First-principles data

| formula | method | magnetic moment [μB/atom] |
|---|---|---|
| B2 cobalt monoaluminide | vdW-DF-cx | 0.00 |